Calculations on a shorted capacitor of monoclinic (P21/c) HfO2 (001) between Pt(110) electrodes (8 cation planes thick, clamped to the polar phase's lattice, twofold axis a along the polar phase's long axis, fcc Pt strained to fit the film, abrupt single-domain model, at the narrower of its two interfaces) with r²SCAN+rVV10 (remark: not checked against measurements; the electrode is strained by up to 6.2%; an electrode reconstructed) yield an areal density of O(film)–Pt(electrode) contacts of 7.6 per nm², a shortest distance from a film oxygen atom to an electrode platinum atom of 2.06 Å, an average length of interfacial contacts between O atoms of the film and Pt atoms of the electrode of 2.13 Å, an areal density of Hf(film)–Pt(electrode) contacts of 19.1 per nm², a shortest distance from a film hafnium atom to an electrode platinum atom of 2.66 Å and an average length of interfacial contacts between Hf atoms of the film and Pt atoms of the electrode of 3.19 Å. Calculations on a polar o-phase (Pca21) Hf0.5Zr0.5O2 (111) layer between two grounded Pt (111) contacts (6 cation planes thick, ordered alloy, fcc Pt strained to fit the film, abrupt single-domain model, polarization counted from cubic fluorite, with La in place of all the outermost cations and 1/2 O removed for each outermost cation at its top interface, polarized toward the top interface, at the interface that the polarization points toward) with r²SCAN+rVV10 (remark: not checked against measurements; an electrode reconstructed) yield an areal density of O(film)–Pt(electrode) contacts of 4.4 per nm², a shortest distance from a film oxygen atom to an electrode platinum atom of 2.05 Å, an average length of interfacial contacts between O atoms of the film and Pt atoms of the electrode of 2.07 Å, an areal density of La(film)–Pt(electrode) contacts of 42.0 per nm², a shortest distance from a film lanthanum atom to an electrode platinum atom of 2.94 Å and an average length of interfacial contacts between La atoms of the film and Pt atoms of the electrode of 3.61 Å.